DFT results

Formula & Space group & System & Functional & Remark & Change in relaxed work of separation per Mo atom (bulk-to-surface segregation energy, negative if embrittling) [eV] & Relative change in relaxed W$_{sep}$ vs. the pure crystal [%] \\
\hline
Co & P63/mmc & cleavage through a sheet of Mo on Co sites in the (0001) plane, 4.78 Mo per nm² or 1 per 4 primitive cells of the plane, neutral cell, cut between atomic planes 1.98 Å apart & DFT (PBEsol) & this method missed its lab check & 0.15 & 2.2 \\